Simulation summary

At the DFT-r2SCAN level, a (201) slab of Sc4As3Te [Cmmm, #65] shows a work function of 3.72 eV.

At the DFT-r2SCAN level, Rh4Pu2Li3 [P-3m1, #164] shows an equilibrium crystal shape (ECS) elongation of 1, a flatness of the Wulff construction of 1.25, a proportion of the equilibrium particle surface occupied by the dominant facet type of 22 %, a Wulff-shape surface energy Σγ_hkl A_hkl/ΣA_hkl of 1.175 J/m2, an E_form (5 nm NP) of -0.298 eV atom⁻¹ and a particle sphericity from the Wulff construction of 0.95.

According to DFT-r2SCAN, a (10-11) slab of Ni6MgSi4 [P-6m2, #187] (treated as non-magnetic) has a surface energy per unit area of 1.60 J/m2.

At the r2SCANh level, GaMg2PN4 [Pmn2_1, #31] shows a V/N of 10.9 A^3/atom.

At the DFT-r2SCAN level, a (001) slab of Ni2Li2H5 [P4/mmm, #123] shows a H2 adsorption energy ΔE_ads in the molecular state from r2SCAN of -0.40 eV.

According to DFT-r2SCAN, a neutral missing oxygen atom (v_O) in Nb5LiO8 [P2_1/c, #14] has a ΔM_tot per vacancy of 1.71 μ_B.

According to r2SCAN+rVV10, the (101) surface of AgInSiSe4 [I-4] (remark: may be polar) has a surface energy per unit area of 0.55 J/m2.

According to r2SCAN0, ScMoO4 [Pbcn] has a calculated minimum direct band gap of 2.66 eV and a theoretical density of 5.01 g/cm3.

At the DFT-PBEsol level, AuAg2Sr [I4/mmm, #139] shows a theoretical density of 9.90 g/cm3, an E_hull (compound itself excluded from the hull) of 177 meV atom⁻¹ and a density of states at the Fermi level of 0.37 per eV per atom.

At the r2SCAN+rVV10 level, a (110) slab of antiperovskite SnSc3C shows a surface energy per unit area of 1.96 J/m2.

According to DFT-r2SCAN, NaCaAlSi2O7 [Cmm2] has a shear modulus μ of 48 GPa and a Young modulus of 121 GPa.

According to the study of adsorption in HSE06 (starting from r2SCAN's structures), a (11-1) slab of MoK3Cl6 [P2_1/c, #14] has a ΔE_ads(CO) at the HSE06 level of -0.10 eV.

According to DFT-r2SCAN, a neutral missing oxygen atom (v_O) in delafossite AlCuO2 [R-3m, #166] (O-rich chemical potentials) has an energy of formation of 6.12 eV.

At the r2SCAN+rVV10 level, Tb3MgIn2 [P-3m1] shows a shear modulus μ of 30 GPa and a Young modulus of 78 GPa.

According to DFT-r2SCAN, ordered Hf0.75Zr0.25N [P6_3/mmc, #194] has an incompressibility of 272 GPa.

According to DFT-HSE06, beta-Sn [I4_1/amd, #141] has a net magnetization of 0.00 μB per atom.

At the DFT-HSE06 level, Ag2Al2Se3S [C2] shows a V/N of 23.9 A^3/atom.

At the r2SCAN+rVV10 level, Al9Sr19N9 [C2/m, #12] shows an E_f of -0.55 eV atom⁻¹.

At the DFT-r2SCAN level, Cu2GeTeSe2 [Imm2, #44] shows a net magnetization of 0.00 μB per atom.

At the G0W0 with spin-orbit coupling level, β-As2Te3 [R-3m] shows a calculated bandgap of 0.32 eV. When As2Te3 (amorphous) is measured, the optical gap is 0.83 eV (298 K, Tauc gap).

According to DFT-r2SCAN, Cu2KS3 [P2_1/c, #14] has a theoretical density of 3.17 g/cm3, an E_hull (compound itself excluded from the hull) of 92 meV atom⁻¹ and a cohesive energy per atom of 3.42 eV atom⁻¹.

At the r2SCAN+rVV10 level, Ti5Cu3 [P4/mmm] shows a shear modulus μ of 53 GPa and a Young modulus of 140 GPa.

According to DFT-r2SCAN, YTe2 [C2/m, #12] has a V/N of 33.8 A^3/atom.

At the r2SCAN+rVV10 level, SrGeO3 [P2_1/c, #14] shows an E_f of -2.55 eV atom⁻¹.